DFT results

trigonal ordered W0.5Mo0.5N [P3m1, trigonal] by GGA-PBE (remark: without LO-TO splitting) -> top zone-centre optical mode 717 cm-1